V<sub>3</sub>NP (space group I4/mcm); PBEsol; density of states within about 0.2 eV of the Fermi level: 0.865 states/eV per atom
MgLaCu<sub>2</sub>Sb<sub>2</sub> (space group P-3m1); PBEsol; density of states within about 0.2 eV of the Fermi level: 0.357 states/eV per atom
UGeSe (space group I4/mmm), +1% axial strain in the [001] direction; LDA; density of states within about 0.2 eV of the Fermi level: 1.831 states/eV per atom; spin polarisation near the Fermi level: 70.72 %; largest spin moment on one atom: 1.594 μB; vs experimental value: unstrained UGeSe (UGeTe type, I4/mmm): ordered moment 0.3 μB (for U)
Au<sub>2</sub>AgIn<sub>2</sub>Sn (space group R3m); r2SCAN; density of states within about 0.2 eV of the Fermi level: 0.344 states/eV per atom
L12 TiCo3 (space group Pm-3m), +3% biaxial strain in the (110) plane, other dimensions held; r2SCAN (remark: doubtful); density of states within about 0.2 eV of the Fermi level: 0.835 states/eV per atom; mean Fermi velocity: 2.668 10⁵ m/s; spin polarisation near the Fermi level: -92.72 %; largest spin moment on one atom: 1.377 μB; energy relative to the unstrained cell: 26.33 meV/atom; mean in-plane stress, positive in tension: 11.86 GPa
MgMnZn<sub>2</sub>N (space group P4/mmm); LAK (remark: not the ground state); density of states within about 0.2 eV of the Fermi level: 0.347 states/eV per atom; spin polarisation near the Fermi level: 6.07 %; largest spin moment on one atom: 3.885 μB
Sn<sub>2</sub>As<sub>2</sub>Se (space group R-3m); r2SCAN+D3(BJ); density of states within about 0.2 eV of the Fermi level: 0.495 states/eV per atom
Hf<sub>4</sub>InGa (space group Cmmm); HSE06; density of states within about 0.2 eV of the Fermi level: 0.297 states/eV per atom
ScZr4TiPb4 (space group P4/m); vdW-DF3-opt2; density of states within about 0.2 eV of the Fermi level: 1.012 states/eV per atom
MoCr<sub>7</sub> (space group I4/mmm), under 6 GPa pressure; r2SCAN; density of states within about 0.2 eV of the Fermi level: 0.608 states/eV per atom; shear modulus (Hill average): 137.7 GPa; Young's modulus (Hill average): 358.0 GPa; elastic constant C11: 467.8 GPa; elastic constant C12: 250.3 GPa; elastic constant C13: 173.0 GPa
Ba2HfTaO6 (space group P4/mmm), +2% biaxial strain in the (110) plane, other dimensions held; PBEsol; density of states within about 0.2 eV of the Fermi level: 0.241 states/eV per atom; energy relative to the unstrained cell: 14.18 meV/atom; mean in-plane stress, positive in tension: 8.051 GPa
Cr<sub>5</sub>Al<sub>2</sub>C<sub>3</sub> (space group R-3m); BEEF-vdW; density of states within about 0.2 eV of the Fermi level: 0.908 states/eV per atom; spin polarisation near the Fermi level: 27.52 %; largest spin moment on one atom: 1.051 μB
Ba2CuPd3Zn4 (space group C222), +2% uniaxial strain along [100], other dimensions held; r2SCAN; density of states within about 0.2 eV of the Fermi level: 0.414 states/eV per atom; energy relative to the unstrained cell: 1.808 meV/atom; uniaxial stress, positive in tension: 1.399 GPa
Ru<sub>3</sub>Ir<sub>2</sub>Ni<sub>2</sub> (space group R-3m); PBEsol; density of states within about 0.2 eV of the Fermi level: 1.259 states/eV per atom; shear modulus (Hill average): 178.8 GPa; Young's modulus (Hill average): 451.7 GPa; elastic constant C11: 613.1 GPa; elastic constant C12: 205.1 GPa; elastic constant C13: 158.8 GPa
CdGeSe (space group P3m1); rSCAN; density of states within about 0.2 eV of the Fermi level: 0.314 states/eV per atom; mean Fermi velocity: 6.926 10⁵ m/s
Hf4AlC2Se (space group P-6m2), +1.5% biaxial strain in the (0001) plane, other dimensions held; PBEsol; density of states within about 0.2 eV of the Fermi level: 0.193 states/eV per atom; energy relative to the unstrained cell: 7.733 meV/atom; mean in-plane stress, positive in tension: 5.441 GPa